We ran MACE-MPA-0 (machine-learned potential) on marcasite-type CoSb2 (under biaxial strain of -3% in the (010) plane) and found that its volume is 19.9 Å³/atom.
We ran PBE on L12 Pd3Au (under biaxial strain of +1% in the (110) plane) and found that its volume is 16.1 Å³/atom.